Mo4 Si3 W2 in C2, No. 5 by mBEEF => reflectance at 589 nm 54.24 %, real part of the complex refractive index at 589 nm 4.817, optical constant k at λ = 589 nm 2.876, real part of the complex refractive index at 193 nm 1.293, optical constant k at λ = 193 nm 2.598
SnGe2Si2C in Cm by DFT (PBEsol) => reflectance at 589 nm 42.35 %, real part of the complex refractive index at 589 nm 4.239, optical constant k at λ = 589 nm 1.402, real part of the complex refractive index at 193 nm 0.975, optical constant k at λ = 193 nm 2.637
Al6 N5 P1 in R3, No. 146 by HSE06+BSE => reflectance at 589 nm 16.33 %, real part of the complex refractive index at 589 nm 2.356
B1 Mg2 N3 Zn1 in I4/mmm, No. 139 by DFT (PBEsol) => reflectance at 589 nm 18.55 %, real part of the complex refractive index at 589 nm 2.506, optical constant k at λ = 589 nm 0.122, real part of the complex refractive index at 193 nm 2.361, optical constant k at λ = 193 nm 0.931
B8 Hf1 Nb4 Ta1 in C2/m, No. 12 by DFT (r2SCAN) => reflectance at 589 nm 52.99 %, real part of the complex refractive index at 589 nm 3.321, real part of the complex refractive index at 193 nm 2.079, optical constant k at λ = 193 nm 2.162
Ir1 Pb4 in P4/nbm, No. 125 by LAK => reflectance at 589 nm 55.61 %, real part of the complex refractive index at 589 nm 2.866, optical constant k at λ = 589 nm 3.299, real part of the complex refractive index at 193 nm 0.770, optical constant k at λ = 193 nm 1.999
Mn1 O4 U1 in Imma, No. 74, neutral vacant manganese site, 24-atom host supercell by TASK => reflectance at 589 nm 22.65 %, real part of the complex refractive index at 589 nm 2.688, optical constant k at λ = 589 nm 0.547, real part of the complex refractive index at 193 nm 1.799, optical constant k at λ = 193 nm 1.167
Si2 Ti2 V1 in P4/mbm, No. 127 by DFT (PBEsol) => reflectance at 589 nm 52.27 %, real part of the complex refractive index at 589 nm 3.488, real part of the complex refractive index at 193 nm 1.925, optical constant k at λ = 193 nm 2.331
B4 V1 Zr1 in P6/mmm, No. 191, hafnium at the zirconium position, 1-in-4 replacement by DFT (PBEsol) => reflectance at 589 nm 48.46 %, real part of the complex refractive index at 589 nm 2.608, real part of the complex refractive index at 193 nm 2.139, optical constant k at λ = 193 nm 1.537
Ni1 Pd2 Si4 in C2/m, No. 12 by r2SCAN-L => reflectance at 589 nm 53.90 %, real part of the complex refractive index at 589 nm 3.284, optical constant k at λ = 589 nm 3.185, real part of the complex refractive index at 193 nm 1.443, optical constant k at λ = 193 nm 2.358
O4 Pb3 Pd1 in I4/mmm, No. 139 by DFT (PBEsol) => reflectance at 589 nm 41.29 %, real part of the complex refractive index at 589 nm 3.773, optical constant k at λ = 589 nm 1.711, real part of the complex refractive index at 193 nm 1.398, optical constant k at λ = 193 nm 2.102
TiMnFeAl in F-43m by DFT (r2SCAN) (remark: doubtful) => reflectance at 589 nm 47.73 %, real part of the complex refractive index at 193 nm 1.308